DFT results

Q: What does SCAN give for an α-calcium hydride(010) slab (slab thickness = 7.1 Å)?
A: The IP is 4.60 eV.